m-HfO₂, defect pair of hydrogen at an interstitial site and hydrogen at an interstitial site, overall spin moment 1 μB when the defect charge is -1, 0 μB when it is -2, metastable arrangement when it is -1 by DD-r²SCAN (remark: one charge is never the lowest (negative U); it has rearranged away from the named sites; the pair isn't bound at some charges; such values missed their lab check) => emission width at 0 K (electron capture at charge -1) 0.61 eV
amorphous SiC:H dielectric whose H atomic fraction is 42% (represented by Si₄₀C₄₄H₆₀), reaction Si-Si + HF → Si-F + H-Si of one molecule with one Si-Si bond, at one 2.48 Å bond picked as typical, with the attacked Si bonded to 3 C and 1 Si, and the leaving Si to 3 C and 1 Si at angles of 99°, 107° and 110° to the bond by PBE0-D3(BJ) on r²SCAN+rVV10 geometries (remark: not checked against measurements; the glass is a bond-switching model) => energy of the molecule beside the bond before it reacts (relative to the free gas and the empty glass) -0.32 eV
the gas-phase protolysis ZnCl2 + HCOOH → Zn(HCOO)Cl + HCl by transition-state theory with Eckart tunneling on ωB97M-V//ωB97X-D3(BJ) (remark: this method missed its lab check on rates) => log10 of the reaction probability per collision (100 °C, high-pressure limit) -5.5, log10 of the reaction probability per collision (200 °C, high-pressure limit) -5.1, log10 of the reaction probability per collision (300 °C, high-pressure limit) -4.9, log10 of the reaction probability per collision (400 °C, high-pressure limit) -4.7
gas-phase dissociation GaF3(PMe3)⁻ (in loosely held pieces) → GaF2(PMe3) + F⁻ by ωB97M-V//ωB97X-D3(BJ) (remark: not checked against measurements) => dissociation energy at 0 K 2.84 eV
InGaZnO₄ (amorphous, low density, 5.53 g/cm³), O atom (bonded to 1 In, 1 Ga and 2 Zn; 3.04 Å from the defect) at interstitial H (charge -1; as a hydroxyl; nearest metals Ga at 2.3 Å, Zn at 2.6 Å, In at 2.8 Å, In at 2.8 Å and Zn at 2.9 Å) by HSE06 on r²SCAN geometries (remark: such values missed their lab check; a learned potential made the glass; it may ionize in a larger cell; metals trap two of the electrons, and in HSE06 such forms are almost never as stable as charge +1; includes a lasting rearrangement of the glass) => quadrupole coupling C_Q of ¹⁷O -2.74 MHz
gas-phase ion-pair formation e⁻ + Ti(C5Me5) → Ti⁺ + C5Me5⁻ + e⁻ by PBE0-D3(BJ)//ωB97X-D3(BJ) (remark: not checked against measurements; a ground state's spin is unsure) => thermochemical threshold energy at 0 K 8.78 eV
NH on Al-terminated RuAl(100) by rev-vdW-DF2 => shortest bond from adsorbate N to surface Al 1.88 Å, N-H bond length within the adsorbate 1.03 Å
SiO₂ (amorphous, 4.1 surface OH per nm²), O atom (in a molecule with no bond to the surface; bonded to C; accepting 2 H bonds from O) of intact adsorbed HCOOH, surface coverage 0.69 nm⁻² by PBEsol ΔSCF on r²SCAN+rVV10 geometries (remark: its lab check passed, but had no case like this; one small patch, and a learned potential made the glass; the surface is metastable, as it has a lower form) => core-level O 1s binding energy (from the vacuum level of the adsorbate-free surface, calibrated to one measured line) 538.83 eV, core-level O 1s binding-energy shift (relative to the substrate's own line) 0.67 eV
*CHCHCHCCCHO → *CHCHCHCCCO + *H over Ru(101̄1) by harmonic transition-state theory on RPBE//rev-vdW-DF2 => log10 of the forward rate constant in s⁻¹ (200 °C) 5.5, log10 of the forward rate constant in s⁻¹ (300 °C) 7.0, log10 of the forward rate constant in s⁻¹ (400 °C) 8.0, log10 of the backward rate constant in s⁻¹ (300 °C, per site at unit coverages) 6.6
first transition state in the aqueous cleavage of the Ti-N bond of Ti(OH)3-NH2 (a cluster model of the oxidised surface of a nitride of Ti) by HF2⁻, 3 further explicit waters, etchant at 1 mol/L, a path on which the metal first binds the new group; at this point: Ti-F forms by ωB97M-V/SMD//B3LYP-D4 => Ti-N Wiberg bond order (bond to the leaving group) 0.37, intrinsic atomic orbital charge on the central Ti 1.39 e, intrinsic atomic orbital charge on the leaving N -0.79 e, Ti-F Wiberg bond order (forming bond) 0.04
gas-phase dissociative ionization e⁻ + Te(tBu)F → TeF + tBu⁺ + 2 e⁻ by ωB97M-V//ωB97X-D3(BJ) (remark: not checked against measurements) => thermochemical threshold energy at 0 K 8.71 eV
Si-terminated CaF2-type CoSi₂(111) with a single C atom adsorbed per surface supercell, as-cut spacing of 0.77 Å from the top layer to the (Co) layer below, A = 147 Å² per surface cell by r²SCAN + Boltzmann transport (remark: this method missed its lab check on pure metals) => diffuseness 1 - p of electron scattering (share of drift momentum lost, 0 if specular) 0.533, added resistivity times thickness per surface of a thick film 10.07 μΩ cm nm, diffuse-scattering cross-section per defect 32.3 Å², rise in resistivity times thickness over the clean surface's, scaled to one defect per nm² 6.09 μΩ cm nm
C at the coincidence interface between Rh(111) and bilayer graphene, solute density one per 0.81 nm², 13:16 coincidence cell, 13.9° rotation, graphene strained by -1.6% and -1.6% by rev-vdW-DF2 (remark: the same calculation in r2SCAN missed its lab check; an idealized interface, with no sites tried inside the graphene) => Rice-Wang change in the work of separation per solute atom (negative if embrittling) (solute on the graphene fracture surface) 5.69 eV
clean (001) surface of C54-TiSi₂, reaction Hf(NMe2)4 → Hf(NMe2)3* + NMe2* (Hf(NMe2)4 = tetrakis(dimethylamido)hafnium) at a full inhibitor layer of pyridine (bound by pyridine → C5H4N* + H*; 3.8 per nm²), less one molecule per cell,, in-plane cell area 1.57 nm² by r²SCAN+rVV10 (remark: not checked against measurements; an unconfirmed saddle; the inhibitors move aside, over an unknown barrier; the slab has a lower form) => transition-state energy (relative to the separated reactants) 1.95 eV, activation barrier (from the adsorbed state) 2.90 eV, shift of the transition-state energy by the inhibitor (inhibited less uninhibited surface, each at its best site) 4.77 eV
clean TiN (100) facet, MoCl5 adsorbed on a full inhibitor layer of butyltrihydroxysilane (bound by Si(nBu)(OH)3 → SiC4H11O3* + ½ H2; 5.6 per nm²), 1.78 nm² supercell, gas pressure 10 Pa by transition-state theory on rev-vdW-DF2//r²SCAN+rVV10 (remark: not checked against measurements; its electronic state is in doubt; the adsorbed precursor is ionized, so this holds only at about one per cell; with estimated vibrations) => log10 of the equilibrium fractional coverage by the intact molecule, ignoring reactions (400 °C) -8.3
the gas-phase dissociative ionization e⁻ + ReOBr → ReO⁺ + Br + 2 e⁻ by CCSD(T)//ωB97X-D3(BJ) (remark: not checked against measurements; some of this molecule's thresholds have a large triples correction; a ground state's spin is unsure) => thermochemical threshold energy at 0 K 12.49 eV
hydroxylated α-Al₂O₃(0001) surface with 15.3 bridging OH groups per nm², band of the O-H stretch of weakly hydrogen-bonded OH bonded to two Al (2 modes per cell) at the reacting site after the step O-H* + SiCl4 → O-SiCl3* + HCl, 1.4 nm² per periodic cell by r²SCAN+rVV10 (remark: the product may have lower forms) => mean length of the stretching bonds 0.959 Å, Cartesian force constant between the bond's two atoms (along the bond) 49.5 eV/Å², hydrogen-bond length from H to Cl 2.29 Å
W(110) with adsorbed AlHBr₂ by detailed balance with unit sticking on RPBE//rev-vdW-DF2 (remark: the same calculation in rev-vdW-DF2 missed its lab check on binding energies; some starts fell apart, so it may be short-lived) => log10 of the desorption rate constant in s⁻¹ (200 °C) -3.7, log10 of the desorption rate constant in s⁻¹ (300 °C) -0.1, log10 of the desorption rate constant in s⁻¹ (400 °C) 2.4
tetragonal ZrO₂:Gd,Ta (P42/nmc, 12.5% Gd and 12.5% Ta relative to all cations), fully relaxed, single Zr₂₄Gd₄Ta₄O₆₄ SQS by HSE06 hybrid DFT (remark: not checked against measurements; 4f levels left out) => computed band gap (counting any defect levels) 5.42 eV
CH₃CH₂OH(ads) → CH₃CHOH(ads) + H(ads) on Mo(110) at a Br precoverage of 5.3 nm⁻², slab cell with a surface area of 1.12 nm² by r²SCAN+rVV10//rev-vdW-DF2 (remark: the same calculation in rev-vdW-DF2 missed its lab check on clean surfaces' barriers; the barrier may be too high, as the path starts above the reactants' lowest state; the layer rearranges into a higher form than its reference, and a lower one may exist) => energy of the transition state less that on the clean surface, both relative to the gas 0.46 eV
Cl2 adsorbed on Si(100)-(2×1), with one F on each dimer atom, coverage 0.85 per nm², intact by r²SCAN+rVV10 (remark: not checked against measurements; at best metastable, as a reacted form is lower in r2SCAN+rVV10) => adsorption energy (negative if bound) -0.22 eV
wurtzite ZnO, manganese-on-zinc substitution, charge +1, spin 2, about Cs symmetry, nucleus: O with 1 Mn at 1.89 Å and 3 Zn at 2.00 to 2.06 Å, 1.89 Å from the atom with the most spin, mean of 2 alike by HSE06 hybrid DFT => principal ¹⁷O hyperfine value (smallest in size) -0.11 MHz, principal ¹⁷O hyperfine value (middle in size) -8.68 MHz, principal ¹⁷O hyperfine value (largest in size) -10.3 MHz, core-polarization part of the isotropic ¹⁷O hyperfine coupling 1.08 MHz
parallel bilayer of BN in Ab Ab stacking, under +2% biaxial strain, stacking listed bottom to top, anions in uppercase by optB86b-vdW (remark: not checked against measurements; sensitive to the choice of valence shells) => energy relative to Ab Bc stacking 29.72 meV per unit cell, interlayer spacing between the facing atomic planes 3.566 Å
Cl-Ge(100) surface (2×1, 1 Cl on each dimer atom), etch step (*Ge)2(*GeCl)GeCl + HF(g) → (*Ge)2GeClF + *GeHCl (HF breaking the Ge-Ge dimer bond), A_cell = 1.28 nm² by HSE06-D3(BJ)//r²SCAN+rVV10 with a ωB97M-V cluster correction (remark: r2SCAN+rVV10 missed its lab check on barriers) => activation barrier (from the adsorbed state) 1.57 eV, transition-state energy (relative to the separated reactants) 1.38 eV, reverse barrier 1.07 eV, overall barrier (largest rise from any state to a later one) 1.57 eV
6-atom Ru cluster on the β-Si₃N₄(101̄0) surface with NH₂ and NH groups at 4.5 and 4.5 per nm², respectively, most favorable adsorption geometry found, cluster unreacted with the surface by DFT (PBEsol) (remark: the same calculation in r2SCAN+rVV10 missed its lab check; rests on an intact structure that is metastable against reacting with the surface) => energy to split into adsorbed clusters of 3 and 3 atoms 6.46 eV
OH adsorbed on Al-terminated γ-TiAl(110), slab cell with a surface area of 1.37 nm² by r²SCAN+rVV10//rev-vdW-DF2 (remark: not checked against measurements; the slab's lower magnetic state isn't used) => mean formation energy per adsorbate (0.7 per nm², against H2O(g) and H2(g)) -1.33 eV, mean formation energy per adsorbate (2.2 per nm², against H2O(g) and H2(g)) -1.53 eV, mean formation energy per adsorbate (8.8 per nm², against H2O(g) and H2(g)) -1.55 eV, mean formation energy per adsorbate (11.0 per nm², against H2O(g) and H2(g)) -1.56 eV, mean formation energy per adsorbate (13.1 per nm², against H2O(g) and H2(g)) -1.55 eV
W₂B (I4/mcm), r2SCAN-optimized geometry by r²SCAN with spin–orbit coupling + Boltzmann transport with a constant relaxation time (remark: the same calculation in r2SCAN missed its lab check on Hall coefficients for a constant mean free path; the lattice has imaginary phonons at 295 K in one or more functionals) => ordinary weak-field Hall coefficient at 295 K (negative if electron-like) (field along a) -3.16 ×10⁻¹⁰ m³/C, ordinary weak-field Hall coefficient at 295 K (negative if electron-like) (field along c) -3.44 ×10⁻¹⁰ m³/C, ordinary weak-field Hall coefficient at 295 K (negative if electron-like) (averaged over directions) -3.25 ×10⁻¹⁰ m³/C
anatase TiO₂(001) hydroxylated to 4.7 terminal OH groups/nm², Zn atom (in C2H5Zn; bonded to C, and to 2 O of the surface) of the adsorbed product of the step O-H* + ZnEt2 → O-ZnEt* + C2H6, surface coverage 0.78 nm⁻² by HSE06 ΔSCF on r²SCAN+rVV10 geometries (remark: its lab check passed, but had no case like this; the real surface's full reconstruction is left out; its calibration, in a metal, may not carry over; the product may have lower forms) => core-level Zn 2p3/2 binding energy (from the vacuum level of the adsorbate-free surface, calibrated to one measured line) 1027.44 eV
Si(001)–Si₃N₄ interface, N atom (bonded to 3 Si at 1.74 to 1.76 Å; 5.9 Å from the defect's centre; 0.8 Å into the amorphous Si3N4 from the interface) at a Si vacancy with added 2 H (charge -1; spin moment 1 μB; 4.3 Å into the Si from the interface) in a stack by r²SCAN ΔSCF on HSE06 geometries (remark: atoms' shifts narrowly missed their lab check; one small model of the interface; the mean of any spin-split line) => core-level N 1s binding-energy shift (relative to the same atom without the defect) -0.28 eV
monoclinic ZrO₂(1̄11) with 4.5 bridging OH nm⁻², etch step *Zr + *OH + HF(g) + HF(g) → *Zr-F + HF(g) + H2O(g) (HF turning OH into H2O, with a second HF as the proton's relay), 1.33 nm² slab cell by r²SCAN+rVV10 (remark: not checked against measurements) => co-adsorption energy of both molecules before reaction (negative if bound) -1.97 eV, reaction energy (from the separated reactants to the separated products) -0.51 eV, reaction energy (from the separated reactants to the adsorbed products, before desorption) -2.50 eV, desorption energy of both gaseous products 1.99 eV
amorphous InGaO_x (In/Ga = 1/1), Ga atom (bonded to 4 O; 2.41 Å from the defect) at interstitial H (charge -1; as a hydroxyl; nearest metals Ga at 2.4 Å, In at 2.6 Å, Ga at 2.9 Å, Ga at 3.0 Å and Ga at 3.1 Å) by LAK on r²SCAN geometries (remark: such values missed their lab check; a learned potential made the glass; metals trap two of the electrons, and in HSE06 such forms are almost never as stable as charge +1; includes a lasting rearrangement of the glass) => quadrupole coupling C_Q of ⁷¹Ga 30.4 MHz
amorphous In-Ga-Zn oxide (In:Ga:Zn = 2:1:2), O atom (bonded to 1 In, 1 Ga and 2 Zn; to 1 In, 1 Ga and 1 Zn without the defect; 2.96 Å from the defect) at interstitial H (charge -1; as H on metal; nearest metals Zn at 1.5 Å, Zn at 1.9 Å, Zn at 2.3 Å, In at 2.7 Å and Zn at 3.3 Å) by r2SCAN meta-GGA (remark: not checked against measurements; a learned potential made the glass; usually not the lowest form at this charge; includes a lasting rearrangement of the glass; without the cell's charged background, about 0.2 eV higher per unit of positive charge; with the core hole its sign may differ) => initial-state O 1s binding-energy shift (relative to its element's mean in the defect-free film) 0.02 eV, initial-state O 1s binding-energy shift (relative to the same atom without the defect) 0.46 eV